Simulation summary

Au2TeSe [Cmc21] / PBEsol / bulk modulus: 51 GPa